Within DFT-PBEsol, MnCr₂TeO₈ in No. 65 (remark: not the ground state) is found to have an average DOS within approximately ±0.4 eV of the Fermi level of 0.343 states/eV per atom, a spin polarization near EF of 55.24 %, a shear modulus (VRH average) of 96.33 GPa, an E_VRH of 249.2 GPa, a largest local magnetic moment (spin contribution) of 2.195 μ_B and a Poisson's ratio (Voigt–Reuss–Hill average) of 0.293.